DFT results

| crystal | space group | case | theory | isomer shift of ¹¹⁹Sn [mm/s] |
|---|---|---|---|---|
| YMgSn₂ | I-42m, No. 121 | element: Sn | r²SCAN, calibrated | 2.05 |